Zr3Ti2Sn3 (P63/mcm) by DFT (r2SCAN) → unscreened intraband plasma energy 2.28 eV, smallest principal value of unscreened ħω_p 1.97 eV, lowest plasmon frequency 16.10 eV, solar absorptance of an opaque sample 48 %, visible light transmission (VLT) through a 10 nm film 25 %, bandwidth of hyperbolic dispersion 0.00 eV
MnFeRh4Ga2 (#123) by DFT (r2SCAN) → unscreened intraband plasma energy 3.99 eV, smallest principal value of unscreened ħω_p 3.89 eV, lowest plasmon frequency 14.61 eV, solar absorptance of an opaque sample 47 %, visible light transmission (VLT) through a 10 nm film 21 %, bandwidth of hyperbolic dispersion 0.00 eV
CoNiAs4 (P2/m) by DFT (r2SCAN) → unscreened intraband plasma energy 3.57 eV, smallest principal value of unscreened ħω_p 2.62 eV, lowest plasmon frequency 20.85 eV, solar absorptance of an opaque sample 47 %, visible light transmission (VLT) through a 10 nm film 15 %, bandwidth of hyperbolic dispersion 0.04 eV
Y6Cu2Ag (#71) by DFT (r2SCAN) → unscreened intraband plasma energy 1.83 eV, smallest principal value of unscreened ħω_p 1.43 eV, lowest plasmon frequency 12.00 eV, plasmonic quality factor −ε1/ε2 at 633 nm 0.41, solar absorptance of an opaque sample 41 %, visible light transmission (VLT) through a 10 nm film 31 %
La8Ag2Al (C2/m) by DFT (r2SCAN) → unscreened intraband plasma energy 2.48 eV, smallest principal value of unscreened ħω_p 2.26 eV, lowest plasmon frequency 10.83 eV, plasmonic quality factor −ε1/ε2 at 633 nm 0.53, solar absorptance of an opaque sample 33 %, visible light transmission (VLT) through a 10 nm film 23 %
La3Ni4 (#71) by DFT (r2SCAN) → unscreened intraband plasma energy 3.31 eV, smallest principal value of unscreened ħω_p 2.46 eV, lowest plasmon frequency 10.18 eV, plasmonic quality factor −ε1/ε2 at 633 nm 0.17, solar absorptance of an opaque sample 40 %, visible light transmission (VLT) through a 10 nm film 20 %
Li4RhH6 (#167) by DFT (r2SCAN) → unscreened intraband plasma energy 3.35 eV, lowest plasmon frequency 2.25 eV, extent of the optically clear region above the plasmon energy 0.86 eV, plasmonic quality factor −ε1/ε2 at 633 nm 3.4, solar absorptance of an opaque sample 50 %, visible light transmission (VLT) through a 10 nm film 94 %
HfOs (Pm-3m) by DFT (r2SCAN) → unscreened intraband plasma energy 4.00 eV, lowest plasmon frequency 15.65 eV, solar absorptance of an opaque sample 50 %, visible light transmission (VLT) through a 10 nm film 16 %, mean imaginary dielectric constant ε₂ due to interband transitions at wavelengths of 800 to 2500 nm 9.9
Pt2Sb (#12) by DFT (r2SCAN) → unscreened intraband plasma energy 5.52 eV, smallest principal value of unscreened ħω_p 3.94 eV, plasmonic quality factor −ε1/ε2 at 633 nm 0.34, solar absorptance of an opaque sample 34 %, visible light transmission (VLT) through a 10 nm film 22 %, bandwidth of hyperbolic dispersion 0.00 eV
Ca2ScPt7Si3 (#119) by DFT (r2SCAN) → unscreened intraband plasma energy 3.02 eV, smallest principal value of unscreened ħω_p 1.62 eV, lowest plasmon frequency 13.96 eV, plasmonic quality factor −ε1/ε2 at 633 nm 0.02, solar absorptance of an opaque sample 42 %, visible light transmission (VLT) through a 10 nm film 21 %
Ca4MgRh (#15) by DFT (r2SCAN) → unscreened intraband plasma energy 3.10 eV, smallest principal value of unscreened ħω_p 3.00 eV, lowest plasmon frequency 9.39 eV, plasmonic quality factor −ε1/ε2 at 633 nm 1.1, solar absorptance of an opaque sample 33 %, visible light transmission (VLT) through a 10 nm film 50 %
SrNb3S6 (#193) by DFT (r2SCAN) → unscreened intraband plasma energy 2.00 eV, smallest principal value of unscreened ħω_p 0.64 eV, lowest plasmon frequency 0.76 eV, extent of the optically clear region above the plasmon energy 1.13 eV, solar absorptance of an opaque sample 71 %, visible light transmission (VLT) through a 10 nm film 46 %